Simulation summary

Calculations on orthorhombic CGe$_{3}$Si$_{2}$Sn$_{2}$ (space group Cmm2, orthorhombic) with MS2 (remark: doubtful: it includes the strain energy of another functional's geometry) yield a ΔH$_{mix}$ relative to Sn$_{2}$Si$_{5}$C (Cmm2) and Sn$_{2}$Ge$_{5}$C (Cmm2) of -25.60 meV per atom.